LAK on r2SCAN geometries run on a-InGaZnO4 (low density, 4.75 g/cc), Zn atom (neighbours O at 1.89, 1.91, 1.96 and 2.16 Å; nearest metal In at 3.10 Å; 4.48 Å from the defect) at interstitial H (charge 0; as H on metal; nearest metals Zn at 1.7 Å, In at 2.6 Å, In at 2.8 Å, In at 3.0 Å and Ga at 3.2 Å) (remark: a learned potential made the glass; the structure isn't a minimum in HSE06; the isotropic part lacks core polarization; this form is never the stable one in HSE06) finished: isotropic ⁶⁷Zn hyperfine coupling = 0.0 MHz, principal ⁶⁷Zn hyperfine value (smallest in size) = -0.8 MHz, principal ⁶⁷Zn hyperfine value (middle in size) = -1.7 MHz, principal ⁶⁷Zn hyperfine value (largest in size) = 2.4 MHz